Calculated properties

Crystal  Space group  Case  Functional  Formation energy E_f [eV]
Ru7IrSi8  Fmmm  neutral Si vacancy (next to 2 Ir and 6 Ru), 32-atom cell, from the pure elements  PBEsol  0.34